Task: estimate the r2SCAN+rVV10 result for Si-Ti co-doped m-ZrO2 (P21/c), 3.12 cat% Si and 3.12 cat% Ti (cell and ions relaxed to zero stress, single Zr30SiTiO64 SQS cell).
Answer: mean Bader charge of Si 3.29 e, mean Bader charge of Zr 2.68 e, mean Bader charge of Ti 2.34 e and mean Bader charge of O -1.35 e

Task: estimate the r2SCAN+rVV10 result for antipolar Pbca-HfO2 with 6.25% of the host cations replaced by silicon and 6.25% by cerium (cell and ions relaxed to zero stress, single Hf28Si2Ce2O64 SQS cell).
Answer: mean Bader charge of Si 3.27 e, mean Bader charge of Hf 2.73 e, mean Bader charge of Ce 2.41 e and mean Bader charge of O -1.37 e